| Crystal | Space group | Case | Functional | Result |
|---|---|---|---|---|
| AlRh₃ | I4/mmm, no. 139 | Ge_Al, site fraction 1/8 | r²SCAN+rVV10 | mean density of states in a window of roughly ±0.4 eV centred on E_F 0.821 states/eV per atom |
| CNiTi | P-62m, no. 189 | Si_C (next to 3 Ni and 6 Ti), site fraction 1/9 | DFT (PBEsol) | mean density of states in a window of roughly ±0.4 eV centred on E_F 0.534 states/eV per atom |
| PdPtSb₂ | P-3m1, no. 164 | Hᵢ⁰, 36-atom supercell | WC | mean density of states in a window of roughly ±0.4 eV centred on E_F 0.488 states/eV per atom |
| W2MoSiC4 | P3m1 | neutral C vacancy (next to 3 Mo and 1 W), 32-atom cell | r2SCAN meta-GGA | mean density of states in a window of roughly ±0.4 eV centred on E_F 0.475 states/eV per atom |
| C₉Mo₁₇Nb | Cm, no. 8 | - | r²SCAN+rVV10 | mean density of states in a window of roughly ±0.4 eV centred on E_F 0.595 states/eV per atom |
| PdNi2Ge4 | R-3m | - | r²SCAN+SOC | mean density of states in a window of roughly ±0.4 eV centred on E_F 0.330 states/eV per atom |
| AsNZr₂ | P4/mmm, no. 123 | - | r²SCAN+D3(BJ)-ATM | mean density of states in a window of roughly ±0.4 eV centred on E_F 0.439 states/eV per atom |
| Nb3Rh | Fm-3m | - | optPBE-vdW | mean density of states in a window of roughly ±0.4 eV centred on E_F 0.773 states/eV per atom |
| Ag₃Pt | I4/mmm, no. 139 | Cu_Ag (site 1 of 2), site fraction 1/24 | r²SCAN+D3(BJ)-ATM | mean density of states in a window of roughly ±0.4 eV centred on E_F 0.267 states/eV per atom |
| Al₃CoNiW₃ | P-62c, no. 190 | - | DFT (PBEsol) | mean density of states in a window of roughly ±0.4 eV centred on E_F 0.778 states/eV per atom; mixing enthalpy with respect to P-62m W₃Co₂Al₃ and P-62m W₃Ni₂Al₃ 3.510 meV atom⁻¹ |
| PtSe2 | R-3m | W substituting for Pt, 1 in 8 | rVV10 | mean density of states in a window of roughly ±0.4 eV centred on E_F 0.310 states/eV per atom |
| Nb5Te4 | I4/m | - | HSE06 hybrid DFT | mean density of states in a window of roughly ±0.4 eV centred on E_F 0.435 states/eV per atom |
| F₅Pd | C2/c, no. 15 | - | r²SCAN+D3(BJ) | mean density of states in a window of roughly ±0.4 eV centred on E_F 0.870 states/eV per atom |
| GaNb₃Ru₄ | R-3m, no. 166 | Pd_Ru (next to 3 Ga, 5 Nb and 6 Ru), 25% Pd doping | HSE06 hybrid DFT | mean density of states in a window of roughly ±0.4 eV centred on E_F 0.473 states/eV per atom |
| Ge₆Ta₂W | C222, no. 21 | Bi_Ge (next to 5 Ge, 2 Ta and 3 W), site fraction 1/24 | HSE06 hybrid DFT | mean density of states in a window of roughly ±0.4 eV centred on E_F 0.265 states/eV per atom |
| C₃HfTa₃ | R3m, no. 160 | W_Ta (site 3 of 3), site fraction 1/12 | DFT (PBEsol) | mean density of states in a window of roughly ±0.4 eV centred on E_F 0.392 states/eV per atom |